Computed values

compound; space group; system; theory; remark; result
BN; F-43m; Si on B's site next to a vacancy of B, charge -2, Cs symmetry; r²SCAN; -; "shortest Si–N bond length at the defect 1.601 Å; net μ_spin 0 μ_B"
adsorbate-free Ta(110); -; Si atom (bonded to 2 N and 2 C) of intact adsorbed SiMe2(NMe2)2, coverage = 0.81/nm2; r²SCAN+rVV10; at best metastable, as a reacted form is lower; "length of the Si–N bond 1.81 Å; Si-C bond length (min) 1.86 Å; d_max(Si–C) 1.88 Å; height h above the top non-H atom of the adsorbate-free slab 3.4 Å"